First-principles data

We ran rev-vdW-DF2 on HfCl4 adsorbate on the clean (100) surface of copper (molecular adsorption, coverage 0.99 nm⁻²) and found that its shortest adsorbate–surface Hf–Cu distance is 2.46 Å.